Simulation summary

| Crystal | Symmetry | System | Theory | Result |
|---|---|---|---|---|
| cubic ordered Mg0.25Hg0.75Te | P-43m, no. 215 | temperature: 300 | HSE06 hybrid DFT | HSE06 BTE lattice thermal conductivity κ_L in the best-conducting direction at 300 K 1.15 W m-1 K-1; isotopically pure mean κ_L at 300 K (HSE06, BTE) 1.15 W m-1 K-1; relative contribution of four-phonon processes to the scattering of heat-carrying modes at 300 K, from the Boltzmann transport equation with HSE06 39.5 %; cutoff MFP giving half of the total lattice thermal conductivity at 300 K by the BTE with the HSE06 hybrid functional 97.7 nm; HSE06 lattice thermal conductivity in the a direction at 300 K from the phonon BTE 1.15 W m-1 K-1; lattice thermal conductivity κ_b at 300 K from HSE06 BTE calculations 1.15 W m-1 K-1 |
| monoclinic Ag2MgSiSe3S | Cm, no. 8 | - | HSE06 hybrid DFT | HSE06 BTE lattice thermal conductivity κ_L in the best-conducting direction at 300 K 1.25 W m-1 K-1 |
| 9R perovskite BaSiO3 | - | temperature: 300 | HSE06 hybrid DFT | HSE06 BTE lattice thermal conductivity κ_L in the best-conducting direction at 300 K 5.84 W m-1 K-1; isotopically pure mean κ_L at 300 K (HSE06, BTE) 4.15 W m-1 K-1; relative contribution of four-phonon processes to the scattering of heat-carrying modes at 300 K, from the Boltzmann transport equation with HSE06 6.2 %; cutoff MFP giving half of the total lattice thermal conductivity at 300 K by the BTE with the HSE06 hybrid functional 22.0 nm; HSE06 lattice thermal conductivity in the a direction at 300 K from the phonon BTE 3.28 W m-1 K-1; lattice thermal conductivity κ_b at 300 K from HSE06 BTE calculations 3.28 W m-1 K-1 |
| orthorhombic Al2SnO4F2 | Pnma, no. 62 | temperature: 300 | HSE06 hybrid DFT | HSE06 BTE lattice thermal conductivity κ_L in the best-conducting direction at 300 K 9.16 W m-1 K-1; isotopically pure mean κ_L at 300 K (HSE06, BTE) 8.78 W m-1 K-1; relative contribution of four-phonon processes to the scattering of heat-carrying modes at 300 K, from the Boltzmann transport equation with HSE06 2.7 %; cutoff MFP giving half of the total lattice thermal conductivity at 300 K by the BTE with the HSE06 hybrid functional 46.1 nm; HSE06 lattice thermal conductivity in the a direction at 300 K from the phonon BTE 8.44 W m-1 K-1; lattice thermal conductivity κ_b at 300 K from HSE06 BTE calculations 9.16 W m-1 K-1 |